Ti6SiN4 (Cmcm) / DFT (r2SCAN) / nearest-neighbour Ti–N distance: 2.01 angstrom / nearest-neighbour Ti–Si distance: 2.48 angstrom